diffusion of the pair of substitutional C and a vacancy on N sites along the Σ5 (310)[001] symmetric tilt grain boundary in rock-salt TiN by RPBE (remark: not checked against measurements) → activation energy for migration along [001] 3.01 eV, activation energy for migration along [1-30] 3.08 eV, minimum migration barrier over directions, relative to the bulk value -1.13 eV, migration barrier in the easiest direction minus the bulk's, plus the segregation energy -1.51 eV
a-Ga-Zn-O (cation ratio Ga:Zn = 1:2), Ga atom (with a share of the trapped electrons; neighbours O at 1.88, 1.95 and 1.97 Å; nearest metal Zn at 2.40 Å; 5.83 Å from the defect) at interstitial H (charge -1; as a hydroxyl; nearest metals Zn at 2.2 Å, Zn at 2.4 Å, Zn at 2.5 Å, Zn at 2.6 Å and Zn at 2.7 Å) by LAK ΔSCF on r2SCAN geometries (remark: not checked against measurements; a learned potential made the glass; metals trap two of the electrons, and in HSE06 such forms are almost never as stable as charge +1; includes a lasting rearrangement of the glass; without the cell's charged background, about 0.2 eV higher per unit of positive charge) → Ga 2p binding energy relative to the average for gallium in the defect-free film -0.54 eV
reaction N2H4* → 2 NH2* on Ru(10-15) precovered with 1.8 PhEt per nm², 1.69 nm² cell, PhEt: ethylbenzene by harmonic transition-state theory on rev-vdW-DF2 (remark: this method missed its lab check on clean surfaces' barriers; any barrier to entering the layer is left out) → log₁₀ of the reaction probability per gas-surface collision at 300 °C, without blocking by the layer 0.0
non-crystalline As2Se3, one CH4 molecule, at the bottleneck of one simulation cell, centered 2.14 Å from the nearest atom of the unperturbed glass, shortest guest–host contact H···As 2.55 Å by r2SCAN+rVV10 (remark: a learned potential made the glass; one of the path's saddles is unconfirmed, so the barrier may be too low; a lower path may be missing) → distance covered in the barrier-crossing hop 1.7 Å, maximum net host-atom displacement Δr_max for the jump 0.6 Å, E_TS − E(shallower site) for that single hop at coarser settings 0.05 eV, energy barrier for that single jump from its lower-energy side at coarser settings 0.22 eV
monoclinic gallium oxide, Be–C defect pair (Be_{Ga}–C_{O}), charge 0, spin 1/2, on the Ga site with 4 O at a mean 1.84 Å and the O site with 3 Ga at a mean 1.87 Å, about C1 symmetry, nucleus: Ga with 4 O at 1.83 to 1.87 Å, 4.75 Å from the atom with the most spin by PBEsol on HSE06 geometries (remark: this charge is never the stable one; the isotropic part lacks core polarization) → Fermi contact term for ⁶⁹Ga 29.9 MHz, ⁶⁹Ga anisotropic hyperfine parameter b (A∥ = a + 2b) 1.57 MHz
clean (111) surface of bixbyite Sc2O3, ligand transfer O* + SOCl2 → O-SOCl* + Cl*, which hands Cl to a top Sc atom (originally bonded to 5 O), periodic surface cell, 1.67 nm² in area by rev-vdW-DF2//r2SCAN+rVV10 (remark: not checked against measurements) → binding energy of the reactant on the surface before reaction (negative if bound) -0.87 eV
wurtzite aluminum nitride, substitutional Tc on the Al site (Tc_{Al}), charge +1, spin 1/2, about Cs symmetry, nucleus: N with 3 Al at 1.90 to 1.92 Å and 1 Tc at 1.96 Å, 1.96 Å from the atom with the most spin, mean of 2 alike by PBEsol on HSE06 geometries → a_iso(¹⁴N) -1.43 MHz, ¹⁴N anisotropic hyperfine constant b (A∥ = a + 2b) 1.93 MHz, ¹⁴N quadrupole coupling constant e²qQ/h -1.28 MHz, spin-up minus spin-down electron count in the atom's Voronoi cell 0.031 electrons
wurtzite ZnO, clean (10-10) surface, ordered monolayer of the thiol C7H8S (R-SH → RS* + H*, R = benzyl, H* on a surface anion), molecules packed at 2.98 per nm², 1 to a cell by r2SCAN+rVV10 on rev-vdW-DF2 geometries (remark: not checked against measurements) → monolayer formation energy per molecule from the uncoated substrate and the vapor (negative values favorable) -2.49 eV
individual Mg atom on an uncovered InAs(110) substrate by r2SCAN+rVV10 → shortest distance to an As atom at the transition state of the lowest-barrier hop 2.66 Å, elevation above the unadsorbed surface's outermost atom at the activated state of the easiest hop 0.52 Å, q_Bader at the saddle point of the easiest hop 1.08 e, absolute Hirshfeld spin moment of the adatom at the saddle point of the easiest hop 0.06 μB
otherwise unpassivated Ge(001)-(2×1), reaction CH3* + H* → CH4(g) (recombinative desorption) at neighbouring atoms of two dimers in one row (Ge-CH3 and Ge-H), slab model with a 2.56 nm² lateral cell by r2SCAN+rVV10 (remark: not checked against measurements) → energy of reaction to the separated products 0.68 eV, ΔE(ads. products), pre-desorption reaction energy 0.67 eV, desorption energy E_des (gaseous product) 0.01 eV
gas-phase protolysis Rh(EtCp)(CO)2 + N2H4 → Rh(NH2NH)(CO)2 + EtCpH, EtCpH: 1-ethylcyclopentadiene by PW6B95-D3(BJ)//ωB97X-D3(BJ) (remark: the same calculation in ωB97M-V missed its lab check on transition metals' reaction enthalpies) → ΔH_rxn at 298 K 93.8 kJ mol⁻¹
acetylacetone (enol) adsorbed on bare Si(111), with adatoms and rest atoms (2×2), molecular adsorbate, areal density 0.65 nm⁻² by RPBE-D3//r2SCAN+rVV10 (remark: the same calculation in r2SCAN+rVV10 missed its lab check; at best metastable, as a reacted form is lower in r2SCAN+rVV10) → energy of adsorption, negative when adsorption is favorable -1.43 eV
Zr substituting for one Mo atom in the first layer of the Mo(111) surface by RPBE on rescaled rev-vdW-DF2 geometries (remark: the same calculation in rev-vdW-DF2 missed its lab check on pure metals) → substitutional energy of Zr at the Mo site (μ_Zr and μ_Mo from the pure solids) -0.93 eV, solute segregation energy (zero at the corresponding site 5.2 Å deep, negative where this site is more stable) -1.05 eV
gas-phase abstraction by OH from Co(acetylacetonate)2, giving Co(CH3C(O)CHC(CH2)O)(acetylacetonate) + H2O, acac: acetylacetonate by ωB97X-D3(BJ) → Co Hirshfeld charge (first product) 0.42 e, length of the new oxygen–hydrogen bond in the second reaction product 0.96 Å, MBO(O–H) for the new bond in the second product 1.00, net charge on O in the second product from Hirshfeld population analysis -0.33 e
a 2-atom Sn cluster on monolayer 1T-HfS2, lowest form found, unreacted with the surface by rev-vdW-DF2 (remark: the same calculation in r2SCAN+rVV10 missed its lab check) → energy gain per atom on clustering of isolated adatoms (positive if clustering is favourable) -0.09 eV, E_detach (one atom to an isolated adatom) -0.18 eV
α-cristobalite SiO2(101) surface with 4.9 single silanol groups per nm², Fe atom (in C8H17FeN2; bonded to 2 N, and to 2 O of the surface) of the adsorbed product of the step O-H* + Fe(iPr-amd)2 → O-Fe(iPr-amd)* + HiPr-amd (iPr-amd = N,N'-diisopropylacetamidinato), coverage = 0.61/nm2 by r2SCAN ΔSCF on r2SCAN+rVV10 geometries (remark: not checked against measurements; the product may have lower forms; about the mean of a spin-split line; functionals disagree widely; less sure for a transition metal in a compound) → initial-state contribution to the iron 2p3/2 chemical shift from iron with 5 bonded carbon neighbours in Fe(CO)5 vapour -1.91 eV
amorphous Ga-Zn oxide (Ga:Zn = 5:1), Ga atom (bonded to 4 O; 3.41 Å from the defect) at an O vacancy with one H 2.9 Å away (charge -1; as H on metal; the missing O was bonded to 3 Ga; the metals nearest to the vacant site are Ga at 1.5 Å, Ga at 1.6 Å, Ga at 2.1 Å, Ga at 3.1 Å and Ga at 3.5 Å) by r²SCAN (remark: not checked against measurements; a learned potential made the glass; metals trap two of the electrons; without the cell's charged background, about 0.2 eV higher per unit of positive charge; with the core hole its sign may differ) → initial-state ΔBE(Ga 1s) vs. the Ga mean in the defect-free film -0.07 eV, initial-state chemical shift of the Ga 1s XPS binding energy from the same atom's defect-free value -0.13 eV
pristine Al(111), band of the skeletal bend at CH bonded to Al and two C (mixed with the skeletal bend at CH bonded to two C; one mode per cell) at the reacting site after the step RuCp2 → Ru(C5H5)* + C5H5*, computational cell 1.1 nm² in area by GGA-PBEsol (remark: not checked against measurements; the product may have lower forms) → I_IR per cell (E ⊥ surface) 1.4 km/mol
nickel disilicide [Fm-3m, #225], Be diffusion by exchange with a vacancy, at a Si lattice site with a paired Si vacancy, rich limits bounded by the pure elements or by spontaneously forming vacancies, no competing compounds included by PBEsol on r2SCAN geometries (remark: the same calculation in r2SCAN missed its lab check; an upper bound; diffusion in real samples may be far faster) → diffusion activation energy at the equilibrium vacancy concentration under Ni-rich conditions 1.59 eV, diffusion activation energy at the equilibrium vacancy concentration under Si-rich conditions 2.27 eV
reaction Si2Cl6* → 2 SiCl3* on Si-terminated C54-TiSi2(111) precovered with 8.8 Si per nm², slab area 1.36 × 10⁻¹⁴ cm² per cell by r2SCAN+rVV10//rev-vdW-DF2 (remark: the same calculation in rev-vdW-DF2 missed its lab check on clean surfaces' barriers; DFT didn't follow the whole path; the clean surface's value is doubtful) → change in transition-state energy from the clean surface, with both energies relative to the gas 0.02 eV
a-InGaZnO (In:Ga:Zn = 4:1:1), O vacancy with one H 4.2 Å away (charge 0; as H on metal; the missing O was bonded to 1 In and 2 Ga; the metals nearest to the vacant site are In at 1.9 Å, Zn at 2.0 Å, In at 2.4 Å, In at 2.5 Å and Ga at 3.4 Å) by LAK on r2SCAN geometries (remark: not checked against measurements; a learned potential made the glass; the structure isn't a minimum in HSE06; this form is never the stable one in HSE06) → rms EPR linewidth ΔB_rms (whole pattern, In, Ga and H hyperfine structure) 367.3 mT, rms width of the whole ESR spectrum from In, Ga and H hyperfine coupling with the dominant nucleus omitted 8.6 mT, spin-density participation ratio normalised to a cell of about 170 atoms 0.041
monoclinic hafnium oxide [P21/c, #14], N–vacancy defect pair (N_{O}–V_{O}), at O sites with 3 Hf neighbors (average 2.08 Å) and 3 Hf neighbors (average 2.08 Å), spin moment 0 μB in the +3 charge state and 1 μB in the +2 charge state, with the +2 charge state in a metastable structure by HISS (remark: one charge is never the lowest (negative U)) → total mass-weighted distortion ΔQ (+3/+2) 3.64 amu^½ Å, largest atomic displacement between the +3 and +2 charge states 0.22 Å
first transition state in the aqueous cleavage of the Si-Si bond of SiH2(NH2)-SiH3 (a cluster model of silicon-rich nitride) by OH⁻, 3 further explicit waters, etchant at 1 mol/L, associative path; at this point: Si-O forms and H transfer by ωB97M-V/SMD//B3LYP-D4 → WBI(Si–Si_leaving) 0.98, partial charge on the central Si from IAO population analysis 0.77 e, leaving-silicon IAO charge 0.36 e, Wiberg index for the partially formed Si-O bond 0.04
gas-phase reaction HfCpCl3 → HfCl3 + Cp by PBE0-D3(BJ) (remark: not checked against measurements) → reaction entropy change, ΔS_r, at 298 K and 1 bar 186 J/(mol K)
aqueous oxidation of the Si-Ge bond of Si(OH)-Ge at a corner of a ten-atom cage cut from silicon and capped with H, as on a (111) face, with Si elsewhere (a cluster model of SiGe) by peracetic acid, 3 more waters included explicitly, 1 mol dm⁻³ etchant, oxidation proceeds stepwise by r2SCAN-D4/SMD//B3LYP-D4 (remark: this method missed its lab check; ωB97M-V's barriers for Ge and SiGe are far above those from measured etch rates) → ΔG‡ at 25 °C (maximum rise in G from the reactants or any prior minimum) 64.1 kJ mol⁻¹, log10 of the Eyring rate constant per bond (s⁻¹) at 25 °C and 1 M etchant 1.6
amorphous In-Ga-Zn oxide (In:Ga:Zn = 1:3:2), O atom (bonded to 1 In and 2 Ga; 3.79 Å from the defect) at an O vacancy (charge +2; the missing O was bonded to 2 Ga and 1 Zn; nearest metals Ga at 1.9 Å, Zn at 2.6 Å, Ga at 2.6 Å, Ga at 3.3 Å and Zn at 3.4 Å) by r²SCAN (remark: such values missed their lab check; a learned potential made the glass) → C_Q (e²qQ/h) of ¹⁷O 4.43 MHz, η_Q 0.83
nitrided SiO2 film on the polar 4H-SiC surfaces, O atom (bonded to 3 Si at 1.72 to 1.83 Å; 4.4 Å from the defect's centre; 3.5 Å into the amorphous SiO2 from the interface at the C face (000-1) of 4H-SiC) at an O vacancy (charge +2; 4.3 Å into the amorphous SiO2 from the interface at the C face (000-1) of 4H-SiC) in a stack by HSE (remark: one small model of the interface; atoms move off their sites) → ground-state intrinsic atomic orbital (IAO) charge on the oxygen atom -0.85 e
interstitial C at the (114)[1-10] symmetric tilt grain boundary in C11b WSi2, A = 0.82 nm² per solute by GGA-PBEsol (remark: not checked against measurements) → Δ(2γ_int) per solute atom in the Rice-Wang model, solute at its most stable site on either fracture surface (negative = embrittling) -1.91 eV
the aqueous oxidation of the Si-H bond of SiH2(CH3)-H (a cluster model of hydrogen-rich SiC or SiCO) by H2O2, 3 further explicit waters, etchant at 1 mol/L, one-step oxidation by ωB97M-V/SMD//B3LYP-D4 (remark: this method missed its lab check) → ΔG‡ at 25 °C (maximum rise in G from the reactants or any prior minimum) 143.8 kJ mol⁻¹, log10 of the Eyring rate constant per bond (s⁻¹) at 25 °C and 1 M etchant -12.4, common logarithm of the per-bond second-order rate constant k_2 in L mol⁻¹ s⁻¹ (Eyring theory, 25 °C, infinite dilution) -12.4
uncharged 180° domain wall in an SnS-type monolayer of Sn2SeTe (Sn and Se above, Sn and Te below), started on a row with a lower metal, two walls per 6 cells by GGA-PBEsol (remark: not checked against measurements; the wall may be at a saddle, and functionals differ widely) → DW energy E_DW (negative if the striped state is preferred) 7.99 meV/Å, polar displacement ratio u_max/u_0 (peak between walls over uniform layer) 0.62
TS1 (MoO2(OH)-OMoO2OH + HF, Mo–O cleavage, MoO3 cluster model, aq.), 1 further explicit water, etchant at 1 mol/L, a path on which the metal first binds the new group; at this point: Mo-F forms and H transfer by ωB97M-V/SMD//B3LYP-D4 → Wiberg index of the scissile Mo–O bond to the leaving group 0.76, partial charge on the central Mo from IAO population analysis 1.95 e, leaving-oxygen IAO charge -0.79 e
monoclinic zirconia, Cl–N defect pair (Cl_{O}–N_{O}), charge +1, spin 1/2, on the O site with 3 Zr at a mean 2.09 Å and the O site with 3 Zr at a mean 2.09 Å, about C1 symmetry, nucleus: O with 3 Zr at 2.04 to 2.22 Å, 2.77 Å from the atom with the most spin by HSE (remark: this charge is never the stable one) → ¹⁷O HFC principal value A_ii (lowest in magnitude) -4.78 MHz, intermediate-magnitude principal value of the ¹⁷O hyperfine tensor -5.05 MHz, principal component of A(¹⁷O) with the largest absolute value -20.6 MHz, core-polarization contribution to the ¹⁷O isotropic hyperfine coupling constant 4.19 MHz